HISS gives the (110) face of NbIr8 in No. 139 (slab thickness = 11.6 Å) (remark: doubtful: it includes the strain energy of another functional's geometry) a surface energy of 3.41 J/m².

optB86b-vdW gives the (100) face of LaNiSiN in No. 129 (slab thickness = 7.6 Å) (remark: doubtful: it includes the strain energy of another functional's geometry) a surface energy of 1.75 J/m².

EAM (force field) predicts that the (110) surface of Fe4NiAl5 in P4/mmm (4.0 Å film) has a surface energy of 1.21 J/m².

r2SCAN meta-GGA predicts that the (100) face of Pd8InAl2 in No. 12 (slab thickness = 12.9 Å) has a surface energy of 1.71 J/m².